Calculated properties

gaseous TiCl4(PH3)⁻, doublet, in loosely held pieces, anion of: tetrachloro(phosphine)titanium | ωB97X-D3(BJ) | Hirshfeld charge on Ti: 0.26 e | Hirshfeld charge per Cl atom: -0.31 e | unpaired spin population on titanium from Hirshfeld analysis: 0.89 | Hirshfeld spin density on each chlorine atom: 0.03
gaseous Ti(C5Me5)H3, name: trihydrido(pentamethylcyclopentadienyl)titanium | ωB97X-D3(BJ) | Hirshfeld charge on Ti: 0.33 e | Hirshfeld charge on the pentamethylcyclopentadienyl ligand: 0.15 e | charge from Hirshfeld population analysis on each terminal H bound to the central Ti: -0.16 e
gaseous TiCl3(hfac)⁺, doublet, cation of: trichloro(hexafluoroacetylacetonato)titanium | ωB97X-D3(BJ) | Hirshfeld charge on Ti: 0.55 e | Hirshfeld q_min(Cl): 0.02 e | highest q_Hirshfeld among the Cl atoms: 0.10 e | Hirshfeld charge on the hexafluoroacetylacetonate (hfac) ligand: 0.23 e | unpaired spin population on titanium from Hirshfeld analysis: 0.00 | least positive Hirshfeld spin population of any chlorine atom: 0.00